First-principles data

Calculations on ScInGaAl2N5 (space group C2221, no. 20) with PET-MAD-S 1.6 (machine-learned potential) yield a ΔEf of -1.13 eV per atom.
With LAK, we obtain for Fr2Sb3 (space group Fmmm, no. 69) (remark: doubtful: it includes the strain energy of another functional's geometry) a ΔEf of -0.42 eV per atom.